Calculated properties

Crystal & Symmetry & System & Method & Remark & Result \\
\hline
non-crystalline ZrO2 layer over a non-crystalline Al2O3 underlayer & - & Zr atom (bonded to 5 O at 1.97 to 2.26 Å and 1 H at 1.97 Å; bonded to the added H; 0.9 Å into the amorphous ZrO2 from the interface) at interstitial H (charge -1; 0.1 Å into the amorphous Al2O3 from the interface) in a stack & HSE06 ΔSCF & atoms' shifts narrowly missed their lab check; one small model of the interface & core-level Zr 3d binding-energy shift (relative to the same atom without the defect) -0.47 eV \\
ordered Hf0.5Zr0.5O2 & #7 & H_i-H_i associate, polar orthorhombic phase, Hf and Zr in alternate (001) planes, charge 0, atom: Zr with 7 O at 2.07 to 2.37 Å and 2 H at 2.08 to 2.30 Å, 2.1 Å from the defect & HSE06 ΔSCF on r2SCAN geometries & such values missed their lab check, which had only other elements & core-level Zr 3d binding-energy shift (relative to the perfect crystal) 0.09 eV \\
orthorhombic Hf0.5Zr0.5O2 capacitor with TiN(111) electrodes and an excess of 5.6 oxygen atoms per nm² & - & Zr atom (bonded to 6 O at 2.04 to 2.34 Å and 1 F at 2.24 Å; bonded to the added F; 2.9 Å into the orthorhombic Hf0.5Zr0.5O2 from the electrode's outer plane that the polarization points away from) at F on O's site (1.3 Å outside the electrode's outer plane that the polarization points away from) in a stack & PBEsol ΔSCF on r2SCAN geometries & atoms' shifts narrowly missed their lab check; one small model of the interface; the oxide has a head-to-head domain wall; without the defect, a final state screened by an electron from the metal, up to 1 eV under the poorly screened one; a final state screened by an electron from the metal, up to 1 eV under the poorly screened one & core-level Zr 3d binding-energy shift (relative to the same atom without the defect) 0.07 eV; initial-state part of the Zr 3d shift (relative to the same atom without the defect) 0.20 eV; final-state (screening) part of the Zr 3d shift (relative to the same atom without the defect) -0.13 eV \\
orthorhombic-phase (100) Hf0.5Zr0.5O2 on top of a-SiO2 & - & Zr atom (bonded to 6 O at 2.06 to 2.33 Å; 2.3 Å from the defect's centre; 0.9 Å into the orthorhombic Hf0.5Zr0.5O2 from the interface) at an O vacancy (charge -2; 0.3 Å into the orthorhombic Hf0.5Zr0.5O2 from the interface) in a stack & r2SCAN ΔSCF on HSE06 geometries & atoms' shifts narrowly missed their lab check; one small model of the interface; the alloy is an ordered stand-in & core-level Zr 3d binding-energy shift (relative to the same atom without the defect) -2.01 eV \\
m-ZrO2 & - & C_O-v_O associate, charge -2, on the O site with 4 Zr at 2.15 to 2.27 Å, atom: Zr with 5 O at 2.09 to 2.26 Å and 1 C at 2.14 Å, 2.1 Å from the defect & PBEsol ΔSCF on r2SCAN geometries & such values missed their lab check, which had only other elements & core-level Zr 3d binding-energy shift (relative to the perfect crystal) -1.93 eV \\
monoclinic ZrO2(001) on amorphous SiO2 & - & Zr atom (bonded to 6 O at 1.91 to 2.22 Å; 1.7 Å into the monoclinic ZrO2 from the interface) in a stack & PBEsol ΔSCF on HSE06 geometries & atoms' shifts narrowly missed their lab check; one small model of the interface & core-level Zr 3d binding-energy shift (relative to the mean line inside the monoclinic ZrO2) -0.26 eV; initial-state part of the Zr 3d shift (relative to the mean line inside the monoclinic ZrO2) -0.46 eV; final-state (screening) part of the Zr 3d shift (relative to the mean line inside the monoclinic ZrO2) 0.20 eV \\
monoclinic ZrO2(010) between TiN(001) electrodes with 5.5 more O per nm² & - & Zr atom (bonded to 7 O at 2.08 to 2.34 Å; 2.6 Å from the defect's centre; 2.9 Å into the monoclinic ZrO2(010) from the electrode's outer plane) at interstitial H (2.0 Å into the monoclinic ZrO2(010) from the electrode's outer plane) in a stack & PBEsol ΔSCF on r2SCAN geometries & atoms' shifts narrowly missed their lab check; one small model of the interface; a final state screened by an electron from the metal, up to 1 eV under the poorly screened one; the shift's zero is unsure by a few tenths of an eV & core-level Zr 3d binding-energy shift (relative to the mean line 3 to 5.5 Å from the metal in the monoclinic ZrO2(010) without the defect) -0.13 eV; initial-state part of the Zr 3d shift (relative to the mean line 3 to 5.5 Å from the metal in the monoclinic ZrO2(010) without the defect) 0.20 eV; final-state (screening) part of the Zr 3d shift (relative to the mean line 3 to 5.5 Å from the metal in the monoclinic ZrO2(010) without the defect) -0.33 eV \\
bixbyite In2O3 & - & Zr_In-v_In associate, charge -2, on the In site with 6 O at 2.18 Å and the In site with 6 O at 2.13 to 2.23 Å, atom: Zr with 6 O at 1.98 to 2.26 Å, part of the defect & PBEsol ΔSCF on r2SCAN geometries & such values missed their lab check, which had only other elements & core-level Zr 3d binding-energy shift (relative to Zr on In's site at charge +1) -1.28 eV \\
alpha-quartz SiO2 & P3221 & F on O's site next to Zr on Si's site, charge -1, atom: Zr with 3 O at 1.96 to 2.01 Å and 1 F at 1.99 Å, part of the defect & HSE06 ΔSCF on r2SCAN geometries & such values missed their lab check, which had only other elements & core-level Zr 3d binding-energy shift (relative to Zr on Si's site at charge 0) -1.69 eV \\